Calculated properties

Calculations on Ba2LuZrO6 [C2/m] with DFT-PBEsol (remark: without LO-TO splitting) yield a highest optical phonon frequency at Γ of 715 cm⁻¹. Calculations on Sr2Ag2PAs [P-6m2] (pressurized to 1 GPa) with DFT-r2SCAN (remark: without LO-TO splitting) yield a highest optical phonon frequency at Γ of 223 cm⁻¹.